DFT results

crystal & space group & case & theory & remark & result \\
\hline
Sc$_2$Ag & C2/m, #12 & - & PBEsol & - & volume 21.1 Å³/atom \\
TiIr$_4$Zn$_2$Ga & P4/mmm, #123 & - & r2SCAN & - & density of states within about 0.4 eV of the Fermi level 0.191 states/eV per atom \\
Nb$_3$WSi$_2$C$_6$ & P3m1, #156 & - & r2SCAN & - & lattice constant a 3.235 Å; lattice constant c 16.83 Å \\
Ba$_3$ZrTi$_2$O$_9$ & Amm2, #38 & point defect F$_{O}$ (next to 1 Ti), 1 in 18 & SevenNet-l3i5 (machine-learned potential) & - & substitution energy -0.68 eV \\
BaPtGa$_3$ & I4mm, #107 & - & r2SCAN & - & density of states within about 0.2 eV of the Fermi level 0.455 states/eV per atom \\
Y$_3$MnAl$_3$Ge$_2$ & P$\bar{6}$2m, #189 & (10$\bar{1}$0) face, 6.0 Å film & PBEsol & not the ground state & surface energy 1.47 J/m2 \\
ScZrSi & P4/nmm, #129 & point defect Vac$_{Zr}^{0}$, 24-atom cell, from the pure elements & r2SCAN & - & defect formation energy 1.76 eV \\
W$_2$MoS$_4$Se$_2$ & P$\bar{6}$m2, #187 & - & r2SCAN+D3(BJ) & - & lattice constant a 3.207 Å; lattice constant c 19.53 Å \\